According to ωB97M-V//r2SCAN+rVV10, 1,2,4-triazole adsorbed on amorphous Al2O3 with 7.2 OH/nm² (A = 1.11 nm² per cell) (remark: not checked against measurements; includes a surface proton's move; one patch of a glass that a learned potential made; the slab has a lower form) has a molecular adsorption energy (negative if bound) of -1.58 eV.
At the r2SCAN+rVV10 level, tricarbonyl(trimethylenemethane)ruthenium adsorbed on a full inhibitor layer of acetylacetone (enol) (bound by Hacac + OH* → C5H7O2* + H2O; 2.0 per nm²) on amorphous TiO2 with 4.1 OH per nm² (1.46 nm² cell) (remark: not checked against measurements; one patch of a glass that a learned potential made) shows a molecular adsorption energy (negative if bound) of -0.84 eV.
According to r2SCAN+rVV10, phenol adsorbed on bare Cu(111) (0.88 nm² cell) has a molecular adsorption energy (negative if bound) of -0.96 eV.
According to optB88-vdW//r2SCAN+rVV10, WCl5 adsorbed on a full inhibitor layer of butanethiol (bound by BuSH → C4H9S* + ½ H2; 5.6 per nm²), less one molecule per cell, on bare TiN(100) surface (A = 1.78 nm² per cell) (remark: not checked against measurements; its electronic state is in doubt; the reference layer relaxed to a lower form) has a molecular adsorption energy (negative if bound) of -0.93 eV.
According to r2SCAN+rVV10, MoO2Br2 adsorbed on methylated a-SiO2 (SiOCH model) with 2.8 Si-CH3 and 1.4 OH per nm² (A = 1.45 nm² per cell) (remark: not checked against measurements; one patch of a glass that a learned potential made; the slab may have a lower form) has a molecular adsorption energy (negative if bound) of -0.70 eV.
According to HSE06-D3(BJ)//r2SCAN+rVV10, (dimethylamino)trimethylsilane adsorbed on Si(100)-(2×1), with one Cl on each dimer atom (1.18 nm² cell) (remark: not checked against measurements) has a molecular adsorption energy (negative if bound) of -0.49 eV.
According to optB88-vdW//r2SCAN+rVV10, chlorotrimethylsilane adsorbed on bare W(110) (1.13 nm² cell) (remark: not checked against measurements) has a molecular adsorption energy (negative if bound) of -0.73 eV.
At the r2SCAN+rVV10 level, tricarbonyl(trimethylenemethane)ruthenium adsorbed on a full inhibitor layer of trimethylamine (bound by NMe3 → C3H8N* + ½ H2; 3.2 per nm²) on Ru(0001) (clean surface) (A = 1.57 nm² per cell) (remark: not checked against measurements; it binds more strongly between the inhibitors) shows a molecular adsorption energy (negative if bound) of -0.69 eV.
At the r2SCAN+rVV10 level, MoO2Cl2 adsorbed on a full inhibitor layer of trimethoxy(propyl)silane (bound by Si(nPr)(OMe)3 + H* → SiC5H13O2* + CH4O; 1.6 per nm²), less one molecule per cell, on amorphous Ta2O5 with 4.7 OH per nm² (1.27 nm² cell) (remark: not checked against measurements; one patch of a glass that a learned potential made; the slab has a lower form) shows a molecular adsorption energy (negative if bound) of -1.18 eV.
At the optB88-vdW//r2SCAN+rVV10 level, trichloro(propyl)silane adsorbed on amorphous HfO2 with 6.7 OH/nm² (A = 1.19 nm² per cell) (remark: not checked against measurements; includes a rearrangement of the surface; one patch of a glass that a learned potential made) shows a molecular adsorption energy (negative if bound) of -0.93 eV.
According to rev-vdW-DF2//r2SCAN+rVV10, MoO2Cl2 adsorbed on a full inhibitor layer of dichlorodimethylsilane (bound by SiMe2Cl2 + H* → SiC2H6Cl* + HCl; 2.6 per nm²) on amorphous Si3N4 with 4.3 NH2 and 4.3 NH per nm² (1.16 nm² cell) (remark: not checked against measurements; one patch of a glass that a learned potential made; the slab has a lower form) has a molecular adsorption energy (negative if bound) of -0.55 eV.
According to HSE06-D3(BJ)//r2SCAN+rVV10, (cyclopentadienyl)trimethoxohafnium adsorbed on Cu2O(100) with 5.6 bridging OH/nm² (model of native copper oxide) (A = 1.43 nm² per cell) (remark: not checked against measurements) has a molecular adsorption energy (negative if bound) of -1.32 eV.
At the r2SCAN+rVV10 level, HfCl4 adsorbed on a full inhibitor layer of acetic acid (bound by AcOH + OH* → C2H3O2* + H2O; 4.1 per nm²) on amorphous MoO3 with 4.1 OH per nm² (a model of molybdenum's native oxide) (1.46 nm² cell) (remark: not checked against measurements; a structure isn't fully relaxed; includes a rearrangement of the surface; one patch of a glass that a learned potential made; the reference layer relaxed to a lower form) shows a molecular adsorption energy (negative if bound) of -1.41 eV.
At the rev-vdW-DF2//r2SCAN+rVV10 level, SiH4 adsorbed on Ge(100) (2×1) reconstructed surface with every dimer atom capped by one H (A = 1.28 nm² per cell) (remark: not checked against measurements) shows a molecular adsorption energy (negative if bound) of -0.19 eV.
According to HSE06-D3(BJ)//r2SCAN+rVV10, HfCl4 adsorbed on a full inhibitor layer of (dimethylamino)trimethylsilane (bound by SiMe3(NMe2) + H* → SiC3H9* + C2H7N; 3.4 per nm²) on amorphous InGaZnO4 with 6.9 OH/nm² (A = 1.16 nm² per cell) (remark: not checked against measurements; one patch of a glass that a learned potential made; the slab has a lower form) has a molecular adsorption energy (negative if bound) of -0.48 eV.
At the rev-vdW-DF2//r2SCAN+rVV10 level, bis(ethylcyclopentadienyl)ruthenium adsorbed on a full inhibitor layer of ethanol (bound by EtOH → C2H5O* + ½ H2; 5.9 per nm²) on Mo(110) (clean surface) (A = 1.54 nm² per cell) (remark: not checked against measurements) shows a molecular adsorption energy (negative if bound) of -0.59 eV.
At the r2SCAN+rVV10 level, Mo(C6H6)2 adsorbed on AlN(0001), with NH2 on three in four of the top Al atoms and NH3 on the rest (1.00 nm² cell) (remark: not checked against measurements; a structure isn't fully relaxed; the polar slab has an unscreened field) shows a molecular adsorption energy (negative if bound) of -0.62 eV.